DFT results

Q: What does r2SCAN give for orthorhombic nickel rhodium telluride NiRh$_2$Te$_2$ (space group No. 72)?
A: The E$_f$ is -0.3 eV atom⁻¹.

Task: estimate the r2SCAN result for Pd as a dilute alloying solute in hexagonal hafnium gallium carbide Hf$_3$GaC$_2$ (space group No. 194).
Answer: dissolution energy of palladium -0.10 eV, solution enthalpy ΔH$_{sol}$ of Pd at the solid solubility limit 0.96 eV and change in supercell volume due to one Pd atom -0.7 Å³

Q: What does r2SCAN give for orthorhombic Ru$_{63}$Pt intermetallic (space group No. 42)?
A: The total magnetic moment per atom is 0.0 μ_B/atom.

Q: What does r²SCAN+U give for tetragonal Sr$_2$MnSbO$_6$ (space group No. 87)?
A: The V/N is 12 Å³/atom.

Task: estimate the r2SCAN result for orthorhombic ordered Sc$_{0.5}$In$_{0.5}$N(210) (space group No. 33).
Answer: surface energy σ 1.6 J m-2

Q: What does HSE06 give for orthorhombic rubidium selenide Rb$_2$Se$_3$ (space group No. 36)?
A: The calculated bandgap is 1.6 eV.

Task: estimate the r2SCAN result for the (100) surface of Sr2Pd6Ge (space group C2/m).
Answer: surface energy σ 1.0 J m-2

Task: estimate the r2SCAN result for tetragonal samarium titanium germanide SmTiGe (space group No. 139).
Answer: calculated density 6.80 g/cc and electronic density of states at the Fermi level N(E$_F$) 0.41 per eV per atom

Task: estimate the r2SCAN result for Mn5Al (space group Cmmm) (remark: the magnetic order is undecided).
Answer: maximum local magnetic moment 3.68 μB, magnetization 0.28 T and Fermi-level spin polarization magnitude 11 %

Q: What does HSE06 give for hexagonal magnesium germanide Mg$_9$Ge$_5$ (space group No. 176)?
A: The calculated bandgap is 0.1 eV.

Task: estimate the r²SCAN+rVV10 result for tetragonal calcium lanthanum telluride Ca$_4$LaTe$_5$ (space group No. 139).
Answer: V/N 32 Å³/atom

Q: What does r²SCAN+rVV10 give for InBi2Te (space group P4/mmm)?
A: The V/N is 32 Å³/atom.

Task: estimate the r²SCAN with independent particles and HSE06's gap, at long wavelengths result for Ca3Ti2O7 (space group Cmc21) (gap: HSE06, wavelength: 589, thickness: 500).
Answer: index of refraction n(λ → ∞) at the independent-particle level 2.10 and long-wavelength birefringence in the independent-particle approximation 0.034
In experiments on it, the refractive index is 2.16 (at 589 nm, least principal value).

Q: What does r²SCAN+rVV10 give for CsIn5S8 (space group C2/m)?
A: The V/N is 24 Å³/atom.

Task: estimate the DD-r²SCANH with spin-orbit coupling result for calcite-type InBO$_3$ (space group No. 167).
Answer: calculated bandgap 6.4 eV
In experiments on InBO3 (R-3c), the band gap is 5.3 eV (calcite type, powder).

Q: What does r²SCANh give for monoclinic magnesium mercury aluminum oxide Mg$_7$Hg$_8$AlO$_{16}$ (space group No. 12)?
A: The V/N is 13 Å³/atom.